Calculated properties

Within harmonic transition-state theory on rev-vdW-DF2, the reaction CNH* → NH* + C* on Si-terminated CoSi2(111) (remark: this method missed its lab check on barriers; the surface itself rearranges) is found to have a 200 °C forward rate constant, log10(k/s⁻¹) of -5.7, a 300 °C forward rate constant, log10(k/s⁻¹) of -2.8, a 400 °C forward rate constant, log10(k/s⁻¹) of -0.8 and a common logarithm of the rate constant of the back reaction in s⁻¹ per site, at 300 °C and unit coverages of 8.0.
Within HSE06 band edges on the r²SCAN+rVV10 line-up, a short-circuited TiN(110)/wurtzite AlN(0001)/TiN(110) capacitor (8 cation planes thick, rock-salt TiN strained to fit the film, abrupt single-domain model) (remark: this method missed its lab check; the electrode is strained by up to 6.0%) is found to have an electron barrier Φe at the interface with negative bound polarization charge of 3.64 eV, a Schottky barrier for electrons ΦBn (P toward the contact) of 2.18 eV, a Schottky barrier for holes ΦBp (P away from the contact) of 1.99 eV and a hole Schottky barrier height with polarization pointing toward the interface of 3.45 eV.
Zn at the [1-10]-tilt Σ11 (113) symmetric grain boundary in fcc Rh (1.19 solute atoms per nm²) was studied in PBEsol (remark: the same calculation in r2SCAN missed its lab check), where its segregation energy at the most stable site, relative to the most stable site in bulk Rh (negative = bound) equals -0.16 eV.
Within r²SCAN on PBEsol geometries, randomly placed interstitial O atoms in IrSi (Pnma) (12.0 per 100 lattice sites) (remark: a cell changed shape, which a film might not allow) is found to have a density of states at the Fermi level of 0.24 states/(eV atom).
The reaction Si-O + CH3OH → Si-OCH3 + H-O of one molecule with one Si-O bond in amorphous SiO2 network (at one 1.64 Å bond picked for a low transition state, with the attacked Si bonded to 4 O, and the leaving O to 2 Si at an angle of 128° to the bond) was studied in PBE0-D3(BJ) on r²SCAN+rVV10 geometries (remark: the same calculation in r2SCAN+rVV10 missed its lab check on reaction energies; a learned potential made the glass), where its ΔE_rxn (vs. free molecule + empty glass, negative = favourable) equals -0.70 eV.
Within ωB97M-V/SMD//B3LYP-D4 with 12 explicit outer waters, the aqueous half-reaction [Pd(OH)2(H2O)4]²⁺ + 2 e⁻ ⇌ [Pd(OH)2(H2O)2] + 2 H2O (remark: the method's mean absolute error on like measurements is 0.19 V; a structure keeps a stray imaginary mode) is found to have a standard redox potential (vs. SHE) of 1.50 V.
Within r²SCAN, an O atom (bonded to 4 In; 2.78 Å from the defect) (the lower in shift of 2 such) at interstitial H (charge -1; as H on metal; nearest metals In at 1.8 Å, In at 2.3 Å, In at 2.5 Å, In at 2.5 Å and In at 3.2 Å) in amorphous In2O3 (remark: not checked against measurements; a learned potential made the glass; usually not the lowest form at this charge; without the cell's charged background, about 0.2 eV higher per unit of positive charge; with the core hole its sign may differ) is found to have an initial-state O 1s core-level shift (CLS) from the mean O binding energy in the defect-free film of -0.06 eV and an initial-state O 1s core-level binding energy shift relative to the same atom in the defect-free structure of -0.17 eV.
Within DD-r²SCAN, the Au_{i} defect in beta-silicon nitride (#176) (net spin 0 μB at charge +1 and 1 μB at charge 0) (remark: such barriers missed their lab check, and real ones can be far lower) is found to have a Marcus barrier height for electron trapping at the defect with charge +1 of 1.13 eV and a ΔEb for h⁺ capture (Marcus), initial charge state 0 of 2.13 eV.
Within r²SCAN+rVV10//rev-vdW-DF2, cyclo[C(CHCH3)CHCHCHCH]* → cyclo[C(CHCH2)CHCHCHCH]* + H* on Al/Co-terminated CoAl(110) (remark: not checked against measurements; the slab's lower magnetic state isn't used) is found to have a reaction energy with each species adsorbed separately of -0.69 eV.
Within r²SCAN, the N_{i} defect in zinc-blende boron arsenide (charge -1) (remark: rough, as an atom is too loosely held to be harmonic) is found to have a k_stretch(N–B) for the nearest B of 33.5 eV/Å², a k_stretch(N–As) for the nearest As of 28.1 eV/Å², a N–As stretching force constant for the 2nd nearest As atom of 2.5 eV/Å² and a radial force constant kr between N and each of the 2nd to 3rd closest neighbouring B atoms of 2.2 eV/Å².
Within r²SCAN-D4//ωB97X-D3(BJ), the gas-phase dissociation ZnMe2(NH3) → ZnMe(NH3) + CH3 (remark: not checked against measurements) is found to have a BDE at 0 K of 2.95 eV.
Within HSE06, W monovacancy in a free-standing WSi2N4 monolayer (remark: such values missed their lab check) is found to have an acceptor ionization energy (−/0) of 1.21 eV, a (−/0) thermodynamic transition level below the conduction band edge of 1.43 eV, a position of the 0/-1 defect transition level relative to E_vac of -4.27 eV, a (2−/−) thermodynamic transition level above the valence band edge of 2.13 eV, a (2−/−) thermodynamic transition level below the conduction band edge of 0.50 eV and a position of the -1/-2 defect transition level relative to E_vac of -3.35 eV.